First-principles data

| compound | symmetry | method | volume per atom [Å³ per atom] |
|---|---|---|---|
| Na<sub>2</sub>TaNbO<sub>6</sub> | R3 | SevenNet-l3i5+D3(BJ) (machine-learned potential) | 12 |
| HfTiNi2Sn2 | Pmn21 | PET-OMat-S (machine-learned potential) | 18 |